First-principles data

compound  symmetry  method  bulk modulus [GPa]
CaTiF$_{5}$  C2/c, no. 15  r2SCAN+U+rVV10  77